Within r2SCAN+rVV10, the reaction O-H* + Hf(NMe2)4 → O-Hf(NMe2)3* + HNMe2 (Hf(NMe2)4 = tetrakis(dimethylamido)hafnium) at a full inhibitor layer of aniline (bound by aniline + OH* → C6H6N* + H2O; 4.2 per nm²) on amorphous HfO2 with 6.7 OH per 100 Å² of surface (A = 1.19 nm² per cell) (remark: not checked against measurements; a surface atom is drawn up, over an unknown barrier; an unconfirmed saddle; one patch of a glass that a learned potential made) is found to have a transition-state energy (relative to the separated reactants) of 1.61 eV, an activation barrier (from the adsorbed state) of 2.33 eV and a shift of the transition-state energy by the inhibitor (inhibited less uninhibited surface, each at its best site) of 3.67 eV.
Within r2SCAN+rVV10, the reaction Ru(tmm)(CO)3 → Ru(tmm)(CO)2* + CO (Ru(tmm)(CO)3 = tricarbonyl(trimethylenemethane)ruthenium) at a full inhibitor layer of acetylacetone (enol) (bound by Hacac + OH* → C5H7O2* + H2O; 3.6 per nm²) on amorphous Al2O3 with 7.2 OH per 100 Å² of surface (A = 1.11 nm² per cell) (remark: not checked against measurements; a surface atom is drawn up, over an unknown barrier; one patch of a glass that a learned potential made; the slab has a lower form) is found to have a reaction energy (from the separated reactants to the adsorbed products) of 1.70 eV and a reaction energy (from the separated reactants to the separated products) of 1.71 eV.
GaN in P63mc (wurtzite structure, under a constant hydrostatic pressure of 4 GPa, in shear on (0001) along [1-100], other stresses relaxed, stress and strain counted from the hydrostatic state) was studied in DFT-r2SCAN, where its distance between the Ga-N neighbours that the load stretches most (at 35% shear strain) equals 2.105 Å.
the gas-phase reaction Be(OEt)2 → Be(OH)(OEt) + C2H4 was studied in transition-state theory on ωB97M-V//PBE0-D3(BJ) (remark: not checked against measurements), where its log10 of the high-pressure rate constant in s⁻¹ (200 °C) equals -16.3, its log10 of the high-pressure rate constant in s⁻¹ (300 °C) equals -11.1 and its log10 of the high-pressure rate constant in s⁻¹ (400 °C) equals -7.3.
A Mg-for-Si substitution in β-silicon nitride (charge -2, Cs symmetry, local vibrational mode: the highest of 3, mostly of atoms other than the defect's Mg) was studied in PBEsol at r2SCAN's lattice, where its harmonic wavenumber equals 1199 cm-1.
Within HSE06-D3(BJ)//r2SCAN+rVV10 with a ωB97M-V cluster correction, the reaction Si2H6(g) + H* → Si2H5* + H2(g) (exchange with a surface group; the molecule's Si atom gives one of its own H atoms to the leaving group, and takes the surface's) at a surface Si atom on H-covered Si(111) (1.15 nm² cell) (remark: not checked against measurements) is found to have an adsorption energy before reaction (negative if bound) of -0.30 eV, a reaction energy (from the separated reactants to the separated products) of -0.30 eV, a reaction energy (from the separated reactants to the adsorbed products, before desorption) of -0.35 eV and a desorption energy of the gaseous product of 0.05 eV.
the gas-phase reaction RuCl4 + CH3OH → Ru(CH3O)Cl3 + HCl was studied in ωB97X-D3(BJ) (remark: a ground state's spin is unsure), where its reaction entropy at 298 K and 1 bar equals 0.1 J/(mol K) and its zero-point contribution to the reaction enthalpy equals -10.3 kJ/mol.
CH3CO adsorbed on Ru(0001) precovered with 13.8 O per nm² (1.02 nm² cell) was studied in r2SCAN+rVV10//rev-vdW-DF2 (remark: the same calculation in rev-vdW-DF2 missed its lab check on clean surfaces), where its formation energy (against CH4(g), H2O(g) and H2(g)) equals 2.99 eV and its change in adsorption energy from the clean surface (positive if weaker) equals 1.46 eV.
the reaction SiIN(CH3)2* → N(CH3)2* + SiI* on Si-terminated Mo3Si(110) was studied in optB88-vdW//rev-vdW-DF2 (remark: the same calculation in rev-vdW-DF2 missed its lab check), where its activation barrier from the adsorbed reactant equals 0.75 eV.
the gas-phase reaction vtms → Si(CH3)3 + CH2CH (vtms: vinyltrimethylsilane, SiC5H12) was studied in a collision-limit estimate on ωB97M-V//PBE0-D3(BJ) with Lindemann falloff (remark: not checked against measurements), where its log10 of an upper bound on the rate constant in s⁻¹ (300 °C, in 100 Pa of N2) equals -19.7.
Within r2SCAN molecular dynamics, one impact of a neutral 15 eV He atom on bare W(100) (incident along the normal, on a line that passes 1.18 Å from W at the top and 1.37 Å from W 1.5 Å below the top, slab at 0 K, depths below the host's highest atom, negative above it) (remark: one trajectory, not a mean) is found to have a kinetic energy of the projectile (at 264.1 fs) of 0.92 eV.
Within r2SCAN ΔSCF on r2SCAN+rVV10 geometries, an N atom (bonded to C and N) of intact adsorbed 1,2,4-triazole on dehydrated a-SiO2 (strained, exposed Si sites, 1.4 free OH nm⁻²) (coverage 0.69 × 10¹⁴ cm⁻²) (remark: not checked against measurements; one small patch, and a learned potential made the glass; the surface is metastable, as it has a lower form) is found to have an initial-state part of the N 1s shift (relative to N bonded to C and N in gaseous triazole) of 2.24 eV.